DFT results

Q: What does DFT (r2SCAN) give for Ca3Al2Sn4 in C2/m?
A: The absorption of a small sphere in water (400 to 700 nm) is 9.9 μm²/μm³ and the absorption of a small sphere in water (700 to 1350 nm) is 2.8 μm²/μm³.

Q: What does r2SCAN+rVV10 give for PaHCl in R-3m?
A: The absorption of a small sphere in water (400 to 700 nm) is 18 μm²/μm³ and the absorption of a small sphere in water (700 to 1350 nm) is 7.5 μm²/μm³.

Q: What does DFT (r2SCAN) give for SrNiZn3 in Pm-3m?
A: The absorption of a small sphere in water (400 to 700 nm) is 13 μm²/μm³ and the absorption of a small sphere in water (700 to 1350 nm) is 7.6 μm²/μm³.

Task: estimate the DFT (r2SCAN) result for Sc2Pt4SnSi in Amm2.
Answer: absorption of a small sphere in water (400 to 700 nm) 12 μm²/μm³ and absorption of a small sphere in water (700 to 1350 nm) 5.6 μm²/μm³

Task: estimate the DFT (r2SCAN) result for MgHfRhPd in F-43m.
Answer: absorption of a small sphere in water (400 to 700 nm) 22 μm²/μm³ and absorption of a small sphere in water (700 to 1350 nm) 6.8 μm²/μm³

Task: estimate the DFT (r2SCAN) result for L12 FePt3.
Answer: absorption of a small sphere in water (400 to 700 nm) 8.8 μm²/μm³ and absorption of a small sphere in water (700 to 1350 nm) 2.1 μm²/μm³

Q: What does DFT (r2SCAN) give for LaScIr2Ga2 in P-3m1?
A: The absorption of a small sphere in water (400 to 700 nm) is 18 μm²/μm³ and the absorption of a small sphere in water (700 to 1350 nm) is 5.4 μm²/μm³.

Task: estimate the DFT (r2SCAN) result for Pd2AgAs in P4/mmm.
Answer: absorption of a small sphere in water (400 to 700 nm) 19 μm²/μm³ and absorption of a small sphere in water (700 to 1350 nm) 4.7 μm²/μm³

Q: What does DFT (r2SCAN) give for ScPd5Zn2 in I4/mmm?
A: The absorption of a small sphere in water (400 to 700 nm) is 12 μm²/μm³ and the absorption of a small sphere in water (700 to 1350 nm) is 5.5 μm²/μm³.

Q: What does DFT (r2SCAN) give for La2Bi2O7 in Fd-3m?
A: The absorption of a small sphere in water (400 to 700 nm) is 4.4 μm²/μm³ and the absorption of a small sphere in water (700 to 1350 nm) is 0.77 μm²/μm³.

Task: estimate the DFT (r2SCAN) result for Mg2Ag3Al in Cmcm.
Answer: absorption of a small sphere in water (400 to 700 nm) 12 μm²/μm³ and absorption of a small sphere in water (700 to 1350 nm) 5.2 μm²/μm³

Task: estimate the DFT (r2SCAN) result for Ni5InGa2 in I4/mmm.
Answer: absorption of a small sphere in water (400 to 700 nm) 24 μm²/μm³ and absorption of a small sphere in water (700 to 1350 nm) 5.5 μm²/μm³

Q: What does DFT (r2SCAN) give for TiTa6Mo2 in C2/m?
A: The absorption of a small sphere in water (400 to 700 nm) is 13 μm²/μm³ and the absorption of a small sphere in water (700 to 1350 nm) is 4.6 μm²/μm³.

Task: estimate the DFT (r2SCAN) result for LaRhSn in C2/m.
Answer: absorption of a small sphere in water (400 to 700 nm) 15 μm²/μm³ and absorption of a small sphere in water (700 to 1350 nm) 5.9 μm²/μm³

Q: What does DFT (r2SCAN) give for LaMg2Zn in F-43m?
A: The absorption of a small sphere in water (400 to 700 nm) is 13 μm²/μm³ and the absorption of a small sphere in water (700 to 1350 nm) is 4.7 μm²/μm³.

Task: estimate the DFT (r2SCAN) result for Ag2GaSn in P21/m.
Answer: absorption of a small sphere in water (400 to 700 nm) 12 μm²/μm³ and absorption of a small sphere in water (700 to 1350 nm) 2.4 μm²/μm³